Computed values

When an O atom (bonded to 2 Ga and 1 Zn; 3.63 Å from the defect) at an O vacancy holding one H (charge -1; as H on metal; the missing O was bonded to 2 Ga and 1 Zn; nearest metals Ga at 1.8 Å, Ga at 1.9 Å, Ga at 3.1 Å, Ga at 3.1 Å and Zn at 3.3 Å) in amorphous Ga-Zn oxide (Ga:Zn = 2:1) is calculated with r²SCAN (remark: not checked against measurements; a learned potential made the glass; metals trap two of the electrons; without the cell's charged background, about 0.2 eV higher per unit of positive charge; with the core hole its sign may differ), the O 1s binding energy shift in the initial-state approximation, relative to the O mean in the pristine film is -0.01 eV and the initial-state O 1s core-level binding energy shift relative to the same atom in the defect-free structure is -0.19 eV.
When the Nb-N pair (Nb_{Hf}–N_{i}) in baddeleyite-type hafnium(IV) oxide (charge 0, on the O site with 3 Hf at 2.04 to 2.14 Å) is calculated with r²SCAN (remark: such values missed their lab check), the defect-induced change in the 1s binding energy of one oxygen atom 5.7 Å from the center of the defect (initial-state model, relative to the perfect crystal) is -0.17 eV.
When a Ge atom occupying an Al lattice site (Ge_{Al}) in Ga7AlAs8 (F-43m) (an ordered alloy) is calculated with r²SCAN, the Q_Bader(Ge), q = +1 is 0.54 e.
When an O atom (bonded to 1 In and 2 Ga at 1.83 to 2.15 Å) (the higher in coupling of 2 such) in In-Ga-O in the amorphous phase (In:Ga at. ratio 2:1) (defect-free, quenched sample 7) is calculated with r²SCAN (remark: such values missed their lab check; a learned potential made the glass), the NQCC C_Q for ¹⁷O is 5.00 MHz and the quadrupole asymmetry parameter η is 0.48.
When the initially bare Cu2O(111) surface at HCl coverage of 0.8 nm⁻² (1.24 nm² cell) is calculated with r²SCAN+rVV10 (remark: a rebuilt layer, which a real surface needn't reach; from a provisional projection; its electronic state is in doubt), the mean ICOHP of the intact back bonds to Cu, O before the modification (lifted surface Cu bonded to 1 Cl of the added atoms) is -2.32 eV and the mean ICOHP of the intact back bonds to Cu, O after the modification (lifted surface Cu bonded to 1 Cl of the added atoms) is -1.59 eV.
We ran r²SCAN+rVV10 on a surface Ta atom (bonded to 10 Ta, and to Cl of the adsorbate; 0.1 Å above the adsorbate-free surface's top heavy atom; one of 9 alike) beside the adsorbed product of the step WCl4* → WCl3* + Cl* (earlier: WCl5 dissociates at its bond to Cl) on bare Ta(110) slab (coverage 0.81 per nm²) (remark: the product may have lower forms) and found that its shortest Ta–Ta bond length is 2.75 Å, its largest bond length d(Ta–Ta) is 3.49 Å and its surface–adsorbate Ta–Cl bond length is 2.53 Å.
When the La-La pair (La_{Zr}–La_{Zr}) in HfZrO4 (hafnium zirconate) (Pc) (polar orthorhombic phase, Hf and Zr in alternate (001) planes, charge -1, spin 1/2, about C1 symmetry, nucleus: O with 1 O at 2.06 Å, 1 Hf at 2.08 Å, 1 Zr at 2.12 Å and 1 La at 2.30 Å, with the most spin) is calculated with HSE (remark: this charge is never the stable one), the ¹⁷O isotropic hyperfine coupling constant is -61.8 MHz, the anisotropic part b of the ¹⁷O hyperfine interaction (A∥ = a_iso + 2b) is -86.2 MHz, the ¹⁷O NQCC is -8.78 MHz, the η is 0.42, the atomic spin population (Voronoi partitioning) is 0.521 electrons and the l = 0 projected spin population in the atom's PAW sphere is 0.011 electrons.
We ran r²SCAN on HSE06 geometries on Cr on Ge's site in rutile GeO2 (P42/mnm) (charge -1, spin 3/2, about D2h symmetry, nucleus: Cr with 6 O at 1.94 to 1.97 Å, part of the defect and with the most spin) (remark: not checked against measurements) and found that its nuclear quadrupole coupling e²qQ/h of ⁵³Cr is 5.53 MHz.
When the Al-N pair (Al_{B}–N_{B}) in h-boron nitride (at the measured lattice, charge +1, spin 1/2, about C1 symmetry, nucleus: Al with 4 N at 1.74 to 2.04 Å, part of the defect, 2.75 Å from the atom with the most spin) is calculated with DD-PBE0 on HSE06 geometries (remark: the sign means little, as η is near 1), the ²⁷Al nuclear quadrupole coupling constant (NQCC) is 13.1 MHz.
We ran r²SCAN+rVV10 on tetragonal (P42/nmc) Hf0.5Zr0.5O2 with Al on 6.25% of the cation sites and Ta on 6.25% of the cation sites (clamped to the polar phase's (001) plane at -2% biaxial strain, in its own lowest orientation, one quasi-random Hf14Zr14Al2Ta2O64 cell) (remark: this method missed its lab check; the tetragonal cell is distorted, and is tetragonal only on average) and found that its ΔE relative to the polar Pca2_1 film is 14.7 meV per formula unit.
When the product complex of the gas-phase ligand exchange ReCl5 + SiH3N(CH3)2 → Re(N(CH3)2)Cl4 + SiH3Cl (triplet) is calculated with PBE0-D3(BJ)//ωB97X-D3(BJ) (remark: not checked against measurements; strong spin-orbit coupling is left out), the H(298 K) − ΣH(free reactants, 298 K) is -120.0 kJ mol⁻¹.
We ran r²SCAN on Ta at an interstitial site (Ta_{i}) in sapphire (aluminum(III) oxide) (net spin 2 μB at charge +1 and 1 μB at charge 0) (remark: such values missed their lab check) and found that its free-to-bound emission linewidth at 0 K (hole capture in charge state 0) is 0.61 eV.